We ran rVV10 on C₂Cl₄N₃P in No. 63 (2 GPa) and found that its volume is 17.3 Å³ per atom.